Calculated properties

r²SCAN predicts that ordered MnHgSe0.5Te1.5 [P3m1, no. 156] (remark: not the ground state; without LO-TO splitting) has a maximum zone-center phonon frequency (no LO-TO splitting) of 193 cm-1. r²SCAN predicts that Si3C [Imm2, no. 44] (remark: without LO-TO splitting) has a maximum zone-center phonon frequency (no LO-TO splitting) of 678 cm-1. GGA-PBEsol predicts that V4TaHf [F-43m, no. 216] (remark: without LO-TO splitting) has a maximum zone-center phonon frequency (no LO-TO splitting) of 321 cm-1. r²SCAN predicts that NbKS3 [R-3, no. 148] (remark: without LO-TO splitting) has a maximum zone-center phonon frequency (no LO-TO splitting) of 403 cm-1. HSE gives InAu3Zr4 [P4/mmm, no. 123] (remark: without LO-TO splitting) a maximum zone-center phonon frequency (no LO-TO splitting) of 210 cm-1. MACE-MPA-0 (machine-learned potential) gives Ca2MgN2 [C2/m] (+0.5% biaxial strain in the (001) plane) (remark: without LO-TO splitting) a maximum zone-center phonon frequency (no LO-TO splitting) of 521 cm-1. GGA-PBEsol gives ordered Zr0.5Ti0.5VSi [P4mm, no. 99] (fixed ZrTiTa2Si2 cell) (remark: without LO-TO splitting) a maximum zone-center phonon frequency (no LO-TO splitting) of 346 cm-1. rVV10 predicts that beta-AuSe (+1.5% strain along the [001] axis, no transverse cell relaxation) (remark: without LO-TO splitting) has a maximum zone-center phonon frequency (no LO-TO splitting) of 206 cm-1. PET-OMat-S (machine-learned potential) predicts that VZrB4 [Immm, no. 71] (remark: without LO-TO splitting) has a maximum zone-center phonon frequency (no LO-TO splitting) of 849 cm-1. GGA-PBEsol predicts that InBNP [R3m, no. 160] (under an applied pressure of 5 GPa) (remark: without LO-TO splitting) has a maximum zone-center phonon frequency (no LO-TO splitting) of 980 cm-1. vdW-DF2 gives PbO [P63mc, no. 186] (remark: without LO-TO splitting) a maximum zone-center phonon frequency (no LO-TO splitting) of 432 cm-1. PET-OMAD-S (machine-learned potential) predicts that SnLi3 [Fm-3m, no. 225] (under an applied pressure of 3 GPa) (remark: without LO-TO splitting) has a maximum zone-center phonon frequency (no LO-TO splitting) of 392 cm-1. r2SCAN+D3(BJ) predicts that Sb2S3 [P21/c, no. 14] ((010) in-plane biaxial strain of +0.8%) (remark: without LO-TO splitting) has a maximum zone-center phonon frequency (no LO-TO splitting) of 351 cm-1. SevenNet-0 (machine-learned potential) gives Cs2SbO3F [I4mm, no. 107] (remark: without LO-TO splitting) a maximum zone-center phonon frequency (no LO-TO splitting) of 660 cm-1. MACE-MPA-0 (machine-learned potential) predicts that AlTlLi2Se2S2 [C2, no. 5] (remark: without LO-TO splitting) has a maximum zone-center phonon frequency (no LO-TO splitting) of 399 cm-1. r²SCAN predicts that Ag4PdNi [Pmmm, no. 47] (remark: without LO-TO splitting) has a maximum zone-center phonon frequency (no LO-TO splitting) of 193 cm-1.